formula	space group	case	theory	largest atomic magnetic moment from PBEsol+U+V [Bohr magnetons]
Co3Mn7O11	P21, #4	element: Mn	PBEsol+U+V (U and V by linear response)	4.06
ZnCo2O4	Fd-3m	element: Co	PBEsol+U+V (U and V by linear response)	0.00
copper metaborate CuB2O4	-	element: Cu	PBEsol+U+V (U and V by linear response)	0.74
Cs3NiO3	P-1	element: Ni	PBEsol+U+V (U and V by linear response)	1.76